Computed values

crystal & space group & case & method & remark & effective mass of electrons [mₑ] \\
\hline
platinum(II) sulfide (PtS) & P4$_2$/m & [100]–[001] shear strain: +0.75% & r2SCAN & - & 0.71 \\
CsCdCoH6 & P312 & at 12 GPa & r2SCAN & - & 0.97 \\
Ruddlesden-Popper strontium orthotitanate & I4/mmm & (001) in-plane biaxial strain of +0.5% & LDA & doubtful & 0.59 \\
CsAgS3 & C2/c & - & r2SCAN & - & 0.52 \\